formula	space group	system	theory	remark	result
vacancy-ordered double perovskite Rb2WCl6	Fm-3m	neutral Rb interstitial, 36-atom cell, from the pure elements	DFT-PBE	doubtful: it includes the strain energy of another functional's geometry	defect formation enthalpy ΔHf 0.45 eV
(110) rock-salt SrO surface	#225	7.2 Å film	HSE06@PBE	-	ionization potential (IP) 4.34 eV
(010) orthorhombic intermetallic AgAu2 surface	#71	6.1 Å film	DFT-PBEsol	-	density of states N(E) averaged over approximately EF ± 0.2 eV 0.296 states/eV per atom
PbMgSeTe	R3m	Ga substituting for Pb, 1 in 7	DFT-r2SCAN	-	substitutional energy 1.00 eV
anti-Th3P4-type La4Sb3	-	In(Sb) center, 1 in 12	PET-MAD-S 1.6 (machine-learned potential)	-	substitutional energy 1.75 eV
monoclinic Ga3B3AsSb5	#8	-	PET-OMat-S (machine-learned potential)	-	heat of formation 0.23 eV per atom
monoclinic magnesium cadmium zinc oxide MgCdZn4O6	#8	-	DFT (LDA)	-	heat of formation -1.72 eV per atom
tetragonal intermetallic AgIr	#123	-	DFT-r2SCAN	-	density of states N(E) averaged over approximately EF ± 0.4 eV 0.934 states/eV per atom; spin polarization near EF -30.98 %; largest on-site spin moment 0.919 Bohr magnetons